formula; case; functional; remark; Fermi level above the valence band edge [eV]; rise of the absorption edge [eV]; optical effective mass of the electrons [m_e]; unscreened plasma energy [eV]
Hf-doped β-Ga2O3 (C2/m, 1.67% of Ga sites substituted, 6.3×10²⁰ cm⁻³); neutral dopant in a periodic supercell, site coordinated by 6 O, undoped r2SCAN lattice parameters, without SOC; TASK on r²SCAN geometries; the same calculation in HSE06 missed its lab check; 4.853; 0.801; 0.410; 1.46
Ta-doped β-Ga2O3 (C2/m, 1.67% of Ga sites substituted, 6.3×10²⁰ cm⁻³); neutral dopant in a periodic supercell, site coordinated by 6 O, undoped r2SCAN lattice parameters, without SOC; TASK on r²SCAN geometries; the same calculation in HSE06 missed its lab check; 4.847; 0.795; 0.422; 1.44